Simulation summary

- aqueous [Ru(C2H8N2)2(H2O)2]³⁺, octahedral, doublet, ligand bound by 4 amine N; ligand, in any protonation state: ethylenediamine: B3LYP-D4/C-PCM with no outer waters max. harmonic vib. freq. 3801 cm⁻¹
- neutral complex [RuOF3(OH)(H2O)] in water, distorted octahedral, S = 0: B3LYP-D4/C-PCM with no outer waters max. harmonic vib. freq. 3808 cm⁻¹
- aqueous C2H5O7P2³⁻, singlet, closed by a hydrogen bond from an acidic OH to another of its oxygens, protonated at alcohol O and phosphoryl O; ligand, in any protonation state: 1-hydroxyethane-1,1-diphosphonate: B3LYP-D4/C-PCM with no outer waters max. harmonic vib. freq. 3608 cm⁻¹
- neutral complex [Ru(HO2)(OH)3(H2O)2] in water, octahedral, triplet, ligand bound by 1 O, protonated at O; ligand, in any protonation state: peroxide: B3LYP-D4/C-PCM with no outer waters max. harmonic vib. freq. 3796 cm⁻¹
- [TeOF4(OH)]- in aqueous media, octahedral structure, 2S + 1 = 1: B3LYP-D4/C-PCM with no outer waters max. harmonic vib. freq. 3700 cm⁻¹
- neutral complex [AlF2(OH)(H2O)3] in water, octahedral structure, 2S + 1 = 1: B3LYP-D4/C-PCM with no outer waters max. harmonic vib. freq. 3846 cm⁻¹
- neutral complex [Si(C9H6NO)(OH)3] in water, trigonal bipyramidal, singlet, ligand bound by 1 phenolic O and 1 ring N; ligand, in any protonation state: 8-hydroxyquinolinate: B3LYP-D4/C-PCM with no outer waters max. harmonic vib. freq. 3824 cm⁻¹
- neutral complex [Si(C3H3O4)(OH)3] in water, tetrahedral, singlet, ligand bound by 1 carboxyl O, protonated at carboxyl O; ligand, in any protonation state: malonate: B3LYP-D4/C-PCM with no outer waters max. harmonic vib. freq. 3811 cm⁻¹
- triply charged cation [Ru(C2H3N3)(H2O)5]³⁺ in water, octahedral, doublet, ligand bound by 1 ring N, protonated at ring N; ligand, in any protonation state: 1,2,3-triazole: B3LYP-D4/C-PCM with no outer waters max. harmonic vib. freq. 3782 cm⁻¹
- [CuF4]²⁻ dissolved in water, square planar, doublet: B3LYP-D4/C-PCM with no outer waters max. harmonic vib. freq. 452 cm⁻¹
- [RuO2(OH)(H2O)2]⁺ dissolved in water, singlet trigonal-bipyramidal complex: B3LYP-D4/C-PCM with no outer waters (remark: a closed shell was kept, though an open one is lower) max. harmonic vib. freq. 3752 cm⁻¹
- [Pd(NH3)3(H2O)]²⁺ complex in water, SP-4 geometry, singlet spin state: B3LYP-D4/C-PCM with no outer waters max. harmonic vib. freq. 3787 cm⁻¹
- [Mn(C2H4O7P2)(H2O)4]²⁻ dissolved in water, octahedral, sextet, ligand bound by 2 phosphoryl O, protonated at alcohol O; ligand, in any protonation state: 1-hydroxyethane-1,1-diphosphonate: B3LYP-D4/C-PCM with no outer waters max. harmonic vib. freq. 3835 cm⁻¹
- aqueous C4H6NO4⁻, singlet, protonated at amine N; ligand, in any protonation state: L-aspartate: B3LYP-D4/C-PCM with no outer waters max. harmonic vib. freq. 3511 cm⁻¹
- [Al(C2O4)2(H2O)2]- in aqueous media, octahedral, singlet, ligand bound by 4 carboxyl O; ligand, in any protonation state: oxalate: B3LYP-D4/C-PCM with no outer waters max. harmonic vib. freq. 3804 cm⁻¹
- aqueous [Au(OH)(H2O)], linear, singlet: B3LYP-D4/C-PCM with no outer waters max. harmonic vib. freq. 3784 cm⁻¹
- neutral complex [MoCl3(OH)(H2O)2] in water, oct., spin mult. 3: B3LYP-D4/C-PCM with no outer waters max. harmonic vib. freq. 3809 cm⁻¹
- [NbO(C6H4O2)(OH)2(H2O)]- in aqueous media, distorted octahedral, singlet, ligand bound by 2 phenolic O; ligand, in any protonation state: catecholate: B3LYP-D4/C-PCM with no outer waters max. harmonic vib. freq. 3839 cm⁻¹
- [Zn(NO2)(H2O)4]⁺ dissolved in water, distorted octahedral, singlet, ligand bound by 2 O; ligand, in any protonation state: nitrite: B3LYP-D4/C-PCM with no outer waters max. harmonic vib. freq. 3820 cm⁻¹
- aqueous [In(C3H6NO3)(H2O)4]²⁺, octahedral, singlet, ligand bound by 1 amine N and 1 carboxyl O, protonated at alcohol O; ligand, in any protonation state: L-serinate: B3LYP-D4/C-PCM with no outer waters max. harmonic vib. freq. 3799 cm⁻¹
- aqueous [Ru(NH3)3(OH)(H2O)2]²⁺, octahedral, doublet: B3LYP-D4/C-PCM with no outer waters max. harmonic vib. freq. 3808 cm⁻¹
- [Zn(C3H6NO3)(H2O)4]⁺ dissolved in water, octahedral, singlet, ligand bound by 1 amine N and 1 carboxyl O, protonated at alcohol O; ligand, in any protonation state: L-serinate: B3LYP-D4/C-PCM with no outer waters max. harmonic vib. freq. 3829 cm⁻¹
- [Ti(OH)2(H2O)4]⁺ dissolved in water, spin-1/2 octahedral complex: B3LYP-D4/C-PCM with no outer waters max. harmonic vib. freq. 3841 cm⁻¹
- [RuOF4(OH)]- in aqueous media, octahedral structure, 2S + 1 = 1: B3LYP-D4/C-PCM with no outer waters max. harmonic vib. freq. 3671 cm⁻¹
- neutral complex [Hf(C3H2O4)(OH)2(H2O)3] in water, distorted pentagonal bipyramidal, singlet, ligand bound by 2 carboxyl O; ligand, in any protonation state: malonate: B3LYP-D4/C-PCM with no outer waters max. harmonic vib. freq. 3838 cm⁻¹
- neutral complex [Si(C2O4)2(H2O)2] in water, octahedral, singlet, ligand bound by 4 carboxyl O; ligand, in any protonation state: oxalate: B3LYP-D4/C-PCM with no outer waters max. harmonic vib. freq. 3754 cm⁻¹
- [SiF4(OH)]- in aqueous media, singlet trigonal-bipyramidal complex: B3LYP-D4/C-PCM with no outer waters max. harmonic vib. freq. 3814 cm⁻¹
- neutral complex [CrCl2(H2O)3] in water, square pyramidal, quintet: B3LYP-D4/C-PCM with no outer waters max. harmonic vib. freq. 3836 cm⁻¹
- aqueous [IrCl3(H2O)3], octahedral, singlet: B3LYP-D4/C-PCM with no outer waters max. harmonic vib. freq. 3767 cm⁻¹
- [Al(H3SiO4)(OH)(H2O)4]⁺ dissolved in water, octahedral, singlet, ligand bound by 1 O, protonated at O ×3; ligand, in any protonation state: silicate: B3LYP-D4/C-PCM with no outer waters max. harmonic vib. freq. 3851 cm⁻¹
- triply charged cation [Mn(NH3)(H2O)5]³⁺ in water, octahedral geometry, quintet state: B3LYP-D4/C-PCM with no outer waters max. harmonic vib. freq. 3796 cm⁻¹
- neutral complex [Zn(CH2N5)2(H2O)4] in water, octahedral, singlet, ligand bound by 2 ring N; ligand, in any protonation state: 5-aminotetrazolate: B3LYP-D4/C-PCM with no outer waters max. harmonic vib. freq. 3830 cm⁻¹